Q: What does HISS+SOC give for In5P2As2Sb (I-4m2)?
A: The calculated electronic band gap is 0.62 eV.